## AuAlSnTe4 (I-4)
HSE06+D3 results
calculated minimum direct band gap: 0.88 eV
energy relative to the most stable decomposition products: 37 meV per atom

## PdAu3Be4 (R3)
DFT (PBEsol) results
logarithmic average phonon frequency ω_log: 20.1 meV
defect-free London length λL: 42 nm
clean-limit coherence length: 469 nm
superconducting gap anisotropy on the Fermi surface: 46 %
electron–phonon coupling constant times mean square phonon energy: 465 meV²

## YFe3 (R-3m), double counting: fixed, bands: r2scan, kelvin: 600
r²SCAN+DMFT at 600 K with a fixed double counting results
change in resistivity ρ on lowering the assumed scattering rate from Γ to Γ/10: 5 %
electronic thermal conductivity κe in the paramagnetic state at 600 K from DMFT: 12.1 W/(m K)

## FeCoB2 (Pmmn)
DFT (r2SCAN) results
maximum local moment m_max: 2.12 μ_B
Js: 0.80 T
absolute value of the spin polarization at EF: 4 %
energy change from FM to the most stable non-FM ordering: 8 meV per magnetic atom

## ordered Mg2.5Zn0.5Sb2 (P3m1), temperature: 300
DFT (r2SCAN) results
highest principal lattice thermal conductivity (LTC) at 300 K from an r2SCAN phonon BTE calculation: 1.11 W/(m K)
κL (avg., isotopically pure, 300 K, r2SCAN-BTE): 1.02 W/(m K)
four-phonon contribution to the total scattering rate of heat-carrying phonons at 300 K (BTE, r2SCAN): 12.0 %
phonon mean free path at 50% cumulative lattice thermal conductivity at 300 K (BTE, r2SCAN): 5.7 nm
κL along a at 300 K (BTE, r2SCAN): 1.11 W/(m K)
κL along b at 300 K (r2SCAN, phonon BTE): 1.11 W/(m K)

## Hf4C3N (R-3m), spin-orbit: if heavy
the Boltzmann equation for a metal (r²SCAN, scaled by Ziman's formula, with PBEsol's spin-orbit correction) results
phonon-limited resistivity at 77 K from the Ziman formula (r2SCAN, including any spin-orbit correction): 1.20 μΩ cm

## RbOsO4 (I4_1/a), double counting: following, kelvin: 600
r²SCAN+DMFT at 600 K results
share of the density of states projected onto magnetic ions at the poorer gap edge in dynamical mean-field theory (0 if there is no gap or a wide band sets it): 0.00 %

## Si31C33 (P-43m)
HSEsol results
net magnetic moment μ: 0.0 μB per atom

## β-nickel niobate
r²SCAN+U results
shear modulus G: 70 GPa
Young's modulus E: 185 GPa

## Zn2Sn2As3P (C2)
r²SCAN+rVV10 results
highest principal lattice thermal conductivity (LTC) at 300 K from an r2SCAN phonon BTE calculation: 19.40 W/(m K)
isotope effect P = κ_pure/κ_nat − 1 on the lattice thermal conductivity at 300 K in vdW-corrected r2SCAN: 2.8 %

## Li2LaScMg2Sb4 (P-3m1), temperature: 300, bands: hse06
derived from Boltzmann transport at a constant relaxation time (r²SCAN's bands fitted to HSE06's, with spin-orbit coupling), and from Boltzmann transport with scattering in proportion to the density of states (r²SCAN's bands fitted to HSE06's, with spin-orbit coupling) results
zero-doping Seebeck coefficient α at 300 K on which the constant-τ and τ⁻¹ ∝ DOS models agree: 0.0 uV/K

## Ag4Cd4Ga3AlTe6Se6 (P1), gap: HSE06, wavelength: 248, period: 100, width: 27, height: 150
Meep, on r²SCAN with the gap of HSE06 results
WGP extinction ratio at 248 nm: 49.6 dB
wire-grid polarizer transmittance at 248 nm: 50 %

## nickel dichromate (NiCr2O7) (Cmcm)
r²SCAN+U results
incompressibility: 15 GPa

## NbNi2Zn (Pmmn)
DFT (r2SCAN) results
heat of formation: -0.2 eV/atom

## Os3O6Br4 (Pmmm)
r²SCAN+rVV10 results
shear modulus G: 49 GPa
Young's modulus E: 121 GPa

## Zr2CN (Fd-3m), wavelength: 633, thickness: 10
PBEsol, from the optical spectrum results
free-carrier plasma frequency ωp: 6.14 eV

## Co2Ti10N5I3 (P-4m2)
DFT (r2SCAN) results
remark: the magnetic order is undecided
net magnetic moment μ: 0.1 μB per atom

## V3BC2 (Cmcm)
DFT (r2SCAN) results
calculated Eg: 0.0 eV

## tribarium tungstate (Ba3WO6) (I4_1/a), temperature: 300
r²SCAN+U results
c-axis lattice thermal conductivity at 300 K from the Boltzmann transport equation with r2SCAN+U: 0.77 W/(m K)

## Sc4RuGa3 (P4/mmm)
DFT (r2SCAN) results
heat of formation: -0.7 eV/atom

## β-platinum(II) iodide
DFT (r2SCAN) results
net magnetic moment μ: 0.0 μB per atom

## Sr3Fe2Nb4O11 (P4/mmm)
DFT (r2SCAN) results
average volume per atom: 13 A^3/atom

## Cu2HgSiTe2Se2 (C2)
r²SCAN+rVV10 results
net magnetic moment μ: 0.0 μB per atom

## SrBi2O4 (R-3m), (0001) surface
r²SCAN+rVV10 results
E_surf: 0.1 J/m²

## ReOsGaGe2 (I4mm)
r²SCAN+rVV10 results
net magnetic moment μ: 0.0 μB per atom

## Fe3Sn2S2 (R-3m)
DFT (r2SCAN) results
maximum local moment m_max: 2.55 μ_B
Js: 0.72 T
absolute value of the spin polarization at EF: 51 %
energy change from FM to the most stable non-FM ordering: 60 meV per magnetic atom

## PdPtS2 (Pmmm), temperature: 300, mass of: S, mass: 79.0
Boltzmann equation in the hybrid HSE06, with S's mass set to 79 results
average lattice thermal conductivity at 300 K from the Boltzmann transport equation (HSE06, mass of one element changed): 45.33 W/(m K)
lattice thermal conductivity along the most conductive direction at 300 K from the Boltzmann transport equation (HSE06, atomic mass of one element changed): 59.17 W/(m K)
lattice thermal conductivity along the least conductive direction at 300 K (BTE, HSE06, atomic mass of one element changed): 35.41 W/(m K)
κL,max/κL,min at 300 K (HSE06 phonon BTE, mass of one element altered): 1.67
directionally averaged lattice thermal conductivity of the isotopically pure crystal at 300 K from the Boltzmann transport equation using HSE06, with an altered atomic mass for one element: 47.20 W/(m K)
HSE06-BTE average phonon linewidth normalized by frequency at 300 K with mass substitution on one element: 0.30 %

## ScTi2N3 (P-3m1)
r²SCAN, from the optical spectrum results
free-carrier plasma frequency ωp: 5.11 eV

## LuMgPt2Bi2 (P-4m2)
r²SCAN+rVV10, with independent particles results
film extinction coefficient at 193 nm: 2.36
film n at 193 nm: 1.87
absorber thickness for OD = 3 at λ = 193 nm: 45 nm

## defect chalcopyrite ZnGa2Te4 (I-4), (102) surface
r²SCAN+rVV10 results
E_surf: 0.5 J/m²

## ordered In1.2Ga0.8Te5 (P4/m)
r²SCAN+rVV10 results
calculated Eg: 1.2 eV

## ordered In0.5Al0.5N (Pna2_1), (210) surface
r²SCAN+rVV10 results
E_surf: 2.1 J/m²